DFT results

Q: What does r2SCAN meta-GGA give for monoclinic Zr3NiSi3 in C2/m?
A: The enthalpy of formation is -0.97 eV atom⁻¹.